First-principles data

With HSE06 hybrid DFT, we obtain for VNi (Cmmm, orthorhombic) (in the VRh lattice) a lowest zone-centre optic mode frequency (negative when imaginary) of 54.29 cm^-1.

Calculations on TlInCl2F4 (C2/m) with TASK yield an electron effective mass of 0.74 m_e.

With DFT (PBEsol), we obtain for HfZr2Zn3 (P4/mmm, tetragonal) a mean atomic volume of 18 Å³ per atom.

Calculations on Ca2MgPAs (Cmc21) with PET-OMat-S (machine-learned potential) yield a B_0 of 46 GPa.